[PET-OMAD-S (machine-learned potential)] CdHgIn2Al2O8 (space group Pm), -1.6% isotropic strain within the (001) plane: volume per atom = 12.1 A^3/atom